1. fluorinated β-Ga2O3(010) with 11.6 F/nm², ligand transfer F* + SiBr(CH3)3 → Br* + SiF(CH3)3, which hands Br to a top Ga atom (originally bonded to 3 F and 2 O), surface area of 1.37 nm² per cell: r²SCAN+rVV10 (remark: not checked against measurements; the ligand ends on another atom; the surface is metastable, as it has a lower form) ΔE_reaction, most strongly bound state found to noninteracting products 1.18 eV
2. abstraction saddle point of the gas-phase reaction IrCl(CO)3 + SiH3 → Ir(CO)3 + SiH3Cl, along the doublet reaction coordinate: ωB97X-D3(BJ) breaking iridium–chlorine bond distance 2.45 Å, MBO(Ir–Cl) for the breaking bond 0.37, r(Si–Cl) for the bond being formed 2.23 Å, BO_Mayer(Si–Cl) of the forming bond 0.81
3. N-transfer step from adsorbed N2O to the Pt(111) surface, N2O* → NO* + N*: rev-vdW-DF2 (remark: not checked against measurements) surface reaction energy ΔE, each adsorbate in its own cell -1.04 eV
4. SiCl3 adsorbed on Si-terminated Mo3Si(110) precovered with 11.8 N per nm², in-plane cell area 1.35 nm²: rev-vdW-DF2 (remark: this method missed its lab check on clean surfaces; the surface itself rearranges; the layer rearranges into a lower form than its reference; may include a further rebuilding of the surface) energy of formation from HCl(g), SiH4(g) and H2(g) -3.26 eV, change in adsorption energy relative to the clean surface (positive = weaker binding) 0.47 eV
5. transition state for O diffusion into the stepped Rh(211) surface, end states: most stable surface site and most stable subsurface site down to 2.15 Å, moving atom: the most weakly adsorbed of 4 O per cell (5.6 nm⁻²), others remain adsorbed: rev-vdW-DF2 largest O-induced displacement of a host atom (all O atoms in the cell combined) 0.99 Å, O-induced host strain energy (supercell total for all O atoms) 2.21 eV
6. bare rutile SnO2(110), ordered monolayer of the alcohol C8H18O (R-OH → RO* + H*, R = octyl, H* on a surface anion): rev-vdW-DF2 (remark: this kind of calculation missed its lab check; sensitive to the slab's thickness; at one density or more, protons moved, so the layer isn't quite the equation's product) energetically most favorable coverage on a per-molecule basis (out of 2.33, 3.11 and 4.66) 2.33 molecules/nm²
7. one H2 molecule on free-standing monolayer h-BN, 13-atom hole (three rings about one B), 9 rim atoms each with one H, at the vdW adsorption minimum: HSE06-D3(BJ) on r²SCAN+rVV10 geometries calculated E_gap(Γ) for a sheet supercell of 92 atoms 5.64 eV
8. 4H-SiC, pair made of Al substituting for Si and F in an interstitial position (Al_Si–F_i), 4H polytype, charge -1, spin 1/2, on the hexagonal site of Si, about C1 symmetry, nucleus: Al with 1 F at 1.77 Å and 3 C at 1.94 to 1.99 Å, part of the defect, 2.44 Å from the atom with the most spin: DD-PBE0 on HSE06 geometries (remark: this charge is never the stable one) quadrupole coupling constant C_Q(²⁷Al) 21.2 MHz, Voronoi spin population of the atom 0.047 electrons
9. amorphous InGaZnO_x (In/Ga/Zn molar ratio 2/3/1), Zn atom (neighbours O at 1.89, 1.95, 1.98 and 2.30 Å; nearest metal Ga at 3.00 Å), melt-quench model no. 5, without defects: r²SCAN (remark: not checked against measurements; a learned potential made the glass) initial-state Zn 1s core-level binding energy shift relative to the Zn average in the defect-free film -0.14 eV
10. α-cristobalite SiO2(101) surface with a single-silanol density of 4.9 nm⁻², reaction O-WF5* + AlMe3 → O-WMeF4* + AlMe2F (ligand swap with a co-reactant; following O-H* + WF6 → O-WF5* + HF; the grafted W is bonded to one O of the surface), A = 1.63 nm² per surface cell: r²SCAN+rVV10 q_B(reacting W, TS) 3.36 e, q_B(reacting F, TS) -0.79 e, q_B(reacting Al, TS) 2.42 e, q_B(reacting C, TS) -0.70 e
11. a-GaZnO (Ga:Zn = 1:5), Ga atom (bonded to 4 O; 3.77 Å from the defect) at interstitial H (charge -1; as H on metal; nearest metals Zn at 1.7 Å, Zn at 2.0 Å, Zn at 2.4 Å, Zn at 2.5 Å and Zn at 2.9 Å): LAK on r²SCAN geometries (remark: such values missed their lab check; a learned potential made the glass; usually not the lowest form at this charge; the sign means little, as η is near 1) nuclear quadrupole coupling constant C_Q of ⁷¹Ga -12.0 MHz
12. formation of SiH2Cl* and H* from SiH3Cl* on the Ni/Si-terminated NiSi(111) slab with Ni preadsorbed at an areal density of 7.8 nm⁻², in-plane cell area 1.16 nm²: harmonic transition-state theory on RPBE//rev-vdW-DF2 (remark: the saddle is mainly another motion than the bond's breaking) reactive sticking coefficient at 300 °C (log10) 0.0
13. C (space group No. 227), pair made of Al at a substitutional site and Be at a substitutional site (Al_C–Be_C), charge +1, spin 1, about C3v symmetry, nucleus: C with 4 C at 1.52 to 1.55 Å, 1.52 Å from the atom with the most spin, mean of 6 alike: HSE06 ¹³C hyperfine A-tensor eigenvalue closest to zero 0.92 MHz, ¹³C hyperfine tensor eigenvalue with the second-largest absolute value -4.29 MHz, ¹³C hyperfine tensor eigenvalue with the largest absolute value -5.28 MHz, part of the ¹³C hyperfine constant a_iso due to core-electron spin polarization -1.46 MHz
14. Al3Nb (space group No. 139), Fe substituting for Al (Fe_Al), energetically preferred site among the inequivalent ones: r²SCAN partial charge on iron from Bader analysis -0.27 e, local magnetic moment on Fe 3.09 μB, defect relaxation volume -0.4 Å^3, shortest iron-niobium distance 2.74 Å, shortest iron-aluminum distance 2.84 Å
15. argutite (GeO2), pair made of Al substituting for Ge and Sb substituting for Ge (Al_Ge–Sb_Ge), most stable configuration of each charge state: DD-r²SCAN (remark: not checked against measurements) minimum principal component of the elastic dipole tensor for q = 0 (positive = expansive) 7.4 eV, middle principal value of the elastic dipole tensor P_ij at q = 0 (positive = expands the crystal) 10.8 eV, largest principal value of the elastic dipole tensor in charge state 0 (positive for lattice expansion) 12.5 eV
16. the aqueous equilibrium [Ce(H2PO4)(H2O)8]³⁺ + H2PO4⁻ ⇌ [Ce(H2PO4)2(H2O)7]²⁺ + H2O, ligand, in any protonation state: phosphate: PBE0-D3(BJ)/SMD//B3LYP-D4 with no outer waters (remark: the same calculation in ωB97M-V/SMD missed its lab check; the method's mean absolute error on like measurements is 10.0 log units) log10 of the stability constant at 25 °C 14.1
17. Y-substituted InP (F-43m, In-site dopant fraction 6.25%, dopant concentration 1.2×10²¹ cm⁻³), regular array of uncharged dopant atoms, r2SCAN+rVV10-optimized cell of the undoped host, spin-orbit effects omitted: HSE06 on r²SCAN geometries (remark: not checked against measurements) band center of the second-lowest Y d-derived conduction-band level relative to E_VBM 4.78 eV, second-lowest Y d conduction-band level bottom above the VBM 4.70 eV, upper band edge of the 2nd-lowest Y d level in the CB above the VB edge 4.92 eV, occupation of the second-lowest conduction-band Y d level 0.0 %, fraction on the yttrium atom of the second-lowest Y d level in the conduction band 34 %
18. a (111) superlattice of perovskite BaTiO3 and BaZrO3, 2 and 2 cation planes in turn, stress-free, space group P1, pseudocubic axes a ≤ b ≤ c: PBEsol (remark: not checked against measurements) a 4.072 Å, cell length b 4.080 Å, cell length c 4.082 Å, volume per formula unit 67.82 Å^3, mean angle subtended at a shared anion by adjacent octahedral cations 177.2 °, max(abs(α − 90°), abs(β − 90°), abs(γ − 90°)) 0.1 °
19. pristine Cu(110), ordered monolayer of the thiol C18H38S (R-SH → RS* + ½ H2, R = octadecyl), packing density 5.58 molecules/nm², 1 per supercell: optB88-vdW on rev-vdW-DF2 geometries (remark: not checked against measurements; noisy by about 0.05 eV) bare-substrate work function 4.77 eV
20. lone W adatom on TiN(111) with a complete NH adlayer where the next N atoms would sit: r²SCAN+rVV10 (remark: the adatom is metastable, as it's lower once it enters or rearranges the surface; it has partly or wholly broken a bond of the surface; an idealized termination) minimum adatom–H distance in the ground-state adsorption geometry 1.78 Å, adatom z coordinate at its ground-state site, with the clean surface's topmost atom at z = 0 -0.03 Å, net atomic charge from Bader analysis at the most stable site 1.65 e, magnitude of the adatom's Hirshfeld magnetic moment (spin only) at the lowest-energy site 0.00 μB
21. atomic N adsorbed on Ir(111) precovered with 2.9 CH2CHCH2 per nm², 1.03 nm² cell: rev-vdW-DF2 d_min(N–Ir), adsorbate N to surface Ir 1.96 Å
22. I loss from TaI5* to give TaI4* and I* on the Si-terminated (10-12) facet of TaSi2 already carrying 7.9 Cl adatoms per nm², in-plane cell area 1.53 nm²: RPBE//rev-vdW-DF2 (remark: the surface itself rearranges; counts from the reactant's rearranged layer; the top may be too high, as its layer is in a higher form than the reactant's; may include a further rebuilding of the surface; any barrier to entering the layer is left out; only an estimate, as no saddle converged) apparent activation energy relative to the gas-phase reactant 1.40 eV
23. SiF4* dissociation to SiF3* + F* on the Si-terminated (011) surface of MnP-type RhSi, axes ordered b < a < c, with a precoverage of 15.2 Si per nm², in-plane cell area 1.58 nm²: optB88-vdW//rev-vdW-DF2 (remark: the same calculation in rev-vdW-DF2 missed its lab check on clean surfaces' barriers) activation energy from the adsorbed reactant 0.87 eV, E_TS − E(separately adsorbed products) 1.52 eV, apparent activation energy relative to the gas-phase reactant 0.53 eV
24. Si2CN4 (space group No. 41), Ag substituting for C (Ag_C): DD-RSH-CAM (remark: a further charge may be stable) highest stable charge state 1 e, lowest stable charge state -3 e